Computed values

B2GP-PLYP-D3(BJ)//ωB97X-D3(BJ) predicts that the gas-phase dissociative ionization e⁻ + n-C3F7OCH3 → CH3OCF2CFCF3⁺ (rearranged) + F + 2 e⁻ (parent molecule: heptafluoropropyl methyl ether) (remark: this method's mean absolute error is over its lab check's limit) has a thermochemical threshold Eth(0 K) of 12.47 eV.
r2SCAN predicts that an O atom (bonded to 2 In and 1 Ga; 3.56 Å from the defect) at interstitial H (charge -1; as H on metal; nearest metals In at 1.7 Å, In at 3.1 Å, In at 3.2 Å, Ga at 3.4 Å and Ga at 3.5 Å) in amorphous phase of In-Ga-Zn-O with 2:2:1 cation stoichiometry (remark: such values missed their lab check; a learned potential made the glass; usually not the lowest form at this charge; includes a lasting rearrangement of the glass) has a ¹⁷O quadrupole coupling constant (C_Q) of 5.08 MHz and a quadrupolar asymmetry of 0.31.